r2SCAN run on HfTi₂Ni₃PdAs₄ [Pm] finished: V/N = 15.5 Å3/atom
HSE06 run on LiMoF6 [C2/m] finished: computed smallest direct gap = 2.20 eV
r²SCAN+U run on LiBiNiF₆ [P4₂nm] finished: Bi 6s orbital occupancy per atom = 1.9, Bi 6s-band center vs. VBM (occupied states) = -7.32 eV, Bi 6p orbital occupancy per atom = 0.9, Bi 6p-band center vs. VBM (occupied states) = -4.37 eV, Ni 3d orbital occupancy per atom = 8.1, Ni 3d-band center vs. VBM (occupied states) = -1.96 eV
r2SCAN run on Mo₃Mn₃C [Fd3̄m] finished: computed bandgap energy = 0.00 eV
r2SCAN run on Hf3Co2Pd2As4 [Pm] finished: product of resistivity and electron mean free path along the least favourable axis = 63.1 ×10⁻¹⁶ Ω m², current spin polarization = -4 %
r²SCAN+rVV10 run on CuSiF₆·4H₂O [P2₁/c] finished: C46 = -0.8 GPa
r2SCAN run on ErZn2 [Imma] finished: nearest-neighbour Zn–Zn distance = 2.53 Å, shortest Er–Zn distance = 3.00 Å
r²SCAN+rVV10 run on Ag₂MgAlTe₄ [I4̄] finished: V/N = 31.2 Å3/atom
r2SCAN run on Ti₃Al [I4/mmm] finished: electric field gradient (EFG) Vzz at aluminum nuclei = 0.37 ×10²¹ V/m², quadrupole asymmetry parameter for aluminum = 0.13, Al quadrupolar coupling magnitude = 1.31 MHz, highest zero-field quadrupole resonance frequency of the Al nuclei = 0.393 MHz
r²SCAN+U run on MnAlPaO₅ [C2/c] finished: modulus of the Mn atomic spin moment with SO coupling = 3.91 μ_B
r²SCAN+U+rVV10 run on CoU₂F₁₀·8H₂O [P2₁/c] finished: O 2p orbital occupancy per atom = 5.0, O 2p-band center vs. VBM (occupied states) = -5.62 eV, H 1s orbital occupancy per atom = 0.3, H 1s-band center vs. VBM (occupied states) = -8.63 eV, F 2p orbital occupancy per atom = 5.5, F 2p-band center vs. VBM (occupied states) = -5.07 eV
r2SCAN run on La₃Ni₂Ru₂P₄ [P3̄m1] finished: La 5d orbital occupancy per atom = 2.2, band center ε_5d − EF of occupied La states = -2.70 eV, La 4f orbital occupancy per atom = 0.2, band center ε_4f − EF of occupied La states = -1.95 eV, Ni 3d orbital occupancy per atom = 8.9, band center ε_3d − EF of occupied Ni states = -1.91 eV